DFT-PBEsol run on Ag₃Ta₅ [C2/m], using the Mo₅Ag₃ cell parameters finished: electronic density of states near the Fermi level (within about 0.2 eV) = 0.756 states/eV per atom